bare Co(0001), MoO2Cl2 adsorbed, 0.84 nm² cell by optB88-vdW//r²SCAN+rVV10 (remark: not checked against measurements) -> molecular ΔE_ads (negative for binding) -2.23 eV
bare TiN(100) surface, (1-ethyl-1,4-cyclohexadiene)(ethylbenzene)ruthenium adsorbed on a full inhibitor layer of trimethoxy(propyl)silane (bound by Si(nPr)(OMe)3 → SiC5H13O2* + CH3O*; 1.7 per nm²), supercell area of 1.78 nm² by rev-vdW-DF2//r²SCAN+rVV10 (remark: not checked against measurements; its electronic state is in doubt) -> molecular ΔE_ads (negative for binding) -0.60 eV
a-Al2O3 with a surface OH coverage of 7.2 per nm², trimethylaluminium adsorbed on a full inhibitor layer of aniline (bound by aniline + OH* → C6H6N* + H2O; 4.5 per nm²), supercell area of 1.11 nm² by optB88-vdW//r²SCAN+rVV10 (remark: not checked against measurements; one patch of a glass that a learned potential made; the slab has a lower form) -> molecular ΔE_ads (negative for binding) -0.53 eV
clean p(2×2)-reconstructed Si0.5Ge0.5(100) surface with asymmetric dimers, Si2H6 adsorbed, supercell area of 1.22 nm² by HSE06-D3(BJ)//r²SCAN+rVV10 (remark: not checked against measurements; one random arrangement of the alloy) -> molecular ΔE_ads (negative for binding) -0.82 eV
clean (0001) facet of Ru, MoCl5 adsorbed on a full inhibitor layer of pyridine (bound by pyridine → pyridine*; 2.5 per nm²), supercell area of 1.57 nm² by optB88-vdW//r²SCAN+rVV10 (remark: not checked against measurements) -> molecular ΔE_ads (negative for binding) -1.64 eV
a-SiO2 with a surface OH coverage of 4.1 per nm², trimethylaluminium adsorbed on a full inhibitor layer of bis(dimethylamino)dimethylsilane (bound by SiMe2(NMe2)2 + H* → SiC4H12N* + C2H7N; 2.1 per nm²), supercell area of 1.45 nm² by r²SCAN+rVV10 (remark: not checked against measurements; one patch of a glass that a learned potential made; the slab has a lower form) -> molecular ΔE_ads (negative for binding) -1.29 eV
a-TiO2 with a surface OH coverage of 4.1 per nm², (dimethylamino)trimethylsilane adsorbed, supercell area of 1.46 nm² by r²SCAN+rVV10 (remark: not checked against measurements; one patch of a glass that a learned potential made) -> molecular ΔE_ads (negative for binding) -1.22 eV
clean (110) facet of Mo, Mo(CO)6 adsorbed on a full inhibitor layer of ethanol (bound by EtOH → C2H5O* + ½ H2; 5.9 per nm²), less one molecule per cell,, supercell area of 1.54 nm² by optB88-vdW//r²SCAN+rVV10 (remark: not checked against measurements; the adsorbed molecule has taken so much charge that it has all but reacted; the inhibitors move aside, over an unknown barrier; the reference layer relaxed to a lower form) -> molecular ΔE_ads (negative for binding) -2.77 eV
N-MoF5* on AlN(0001) (surface Al terminated by 75% NH2 and 25% NH3), formed by reaction of MoF6 with N-H* and elimination of HF, H2 adsorbed, supercell area of 1.00 nm² by HSE06-D3(BJ)//r²SCAN+rVV10 (remark: not checked against measurements; the polar slab has an unscreened field; the precursor's own reaction is doubtful; the reference surface relaxed to a lower form) -> molecular ΔE_ads (negative for binding) -0.11 eV
amorphous Ta2O5 with 4.7 OH per nm², tetrakis(dimethylamido)hafnium adsorbed on a full inhibitor layer of (dimethylamino)trimethylsilane (bound by SiMe3(NMe2) + H* → SiC3H9* + C2H7N; 3.9 per nm²), 1.27 nm² cell by optB88-vdW//r²SCAN+rVV10 (remark: not checked against measurements; one patch of a glass that a learned potential made; the slab has a lower form) -> molecular ΔE_ads (negative for binding) -0.96 eV
hydroxylated m-ZrO2(-111), bridging OH coverage 4.5 nm⁻², H2 adsorbed on a full inhibitor layer of (dimethylamino)trimethylsilane (bound by SiMe3(NMe2) + H* → SiC3H9* + C2H7N; 3.0 per nm²), supercell area of 1.33 nm² by ωB97M-V//r²SCAN+rVV10 (remark: r2SCAN+rVV10 missed its lab check on layers' densities and losses) -> molecular ΔE_ads (negative for binding) -0.04 eV
clean (110) facet of W, MoOCl4 adsorbed on a full inhibitor layer of butanethiol (bound by BuSH → C4H9* + S* + ½ H2; 2.7 per nm²), less one molecule per cell,, supercell area of 1.48 nm² by r²SCAN+rVV10 (remark: not checked against measurements) -> molecular ΔE_ads (negative for binding) -5.07 eV
β-Si3N4(0001) with 6.0 Si-H and 6.0 NH per nm², Mo(CO)6 adsorbed, 1.50 nm² cell by HSE06-D3(BJ)//r²SCAN+rVV10 (remark: not checked against measurements) -> molecular ΔE_ads (negative for binding) -0.59 eV
bare Cu(111), (cyclopentadienyl)tris(dimethylamido)hafnium adsorbed on a full inhibitor layer of butyl(dimethylamino)dimethylsilane (bound by SiMe2(nBu)(NMe2) → SiC8H20N* + ½ H2; 1.3 per nm²), less one molecule per cell,, 1.48 nm² cell by rev-vdW-DF2//r²SCAN+rVV10 (remark: not checked against measurements) -> molecular ΔE_ads (negative for binding) -1.07 eV
a-HfO2 with a surface OH coverage of 6.7 per nm², tetrakis(dimethylamido)hafnium adsorbed on a full inhibitor layer of (dimethylamino)trimethylsilane (bound by SiMe3(NMe2) + H* → SiC3H9* + C2H7N; 2.5 per nm²), supercell area of 1.19 nm² by HSE06-D3(BJ)//r²SCAN+rVV10 (remark: not checked against measurements; one patch of a glass that a learned potential made) -> molecular ΔE_ads (negative for binding) -1.06 eV
native-oxide model for ruthenium consisting of a disordered RuO2 layer on Ru(0001) with 3.8 OH per square nanometre, tricarbonyl(trimethylenemethane)ruthenium adsorbed on a full inhibitor layer of acetic acid (bound by AcOH + OH* → C2H3O2* + H2O; 3.8 per nm²), less one molecule per cell,, supercell area of 1.57 nm² by optB88-vdW//r²SCAN+rVV10 (remark: not checked against measurements; its electronic state is in doubt; one patch of a glass that a learned potential made; the reference layer relaxed to a lower form) -> molecular ΔE_ads (negative for binding) -0.94 eV
Cu2O(100) model of the Cu native oxide, with 5.6 bridging OH sites per nm², H2 adsorbed on a full inhibitor layer of ethanol (bound by EtOH + OH* → C2H5O* + H2O; 5.6 per nm²), supercell area of 1.43 nm² by rev-vdW-DF2//r²SCAN+rVV10 (remark: r2SCAN+rVV10 missed its lab check on layers' densities and losses) -> molecular ΔE_ads (negative for binding) -0.04 eV
Si(110) covered by a monolayer of hydrogen (one atom bound to each uppermost Si), PH3 adsorbed, supercell area of 1.25 nm² by rev-vdW-DF2//r²SCAN+rVV10 (remark: not checked against measurements) -> molecular ΔE_ads (negative for binding) -0.16 eV
amorphous MoO3 with 4.1 × 10¹⁴ OH/cm² (model of Mo native oxide), (cyclopentadienyl)tris(dimethylamido)hafnium adsorbed, supercell area of 1.46 nm² by r²SCAN+rVV10 (remark: not checked against measurements; an electron probably moves on adsorption; one patch of a glass that a learned potential made) -> molecular ΔE_ads (negative for binding) -1.52 eV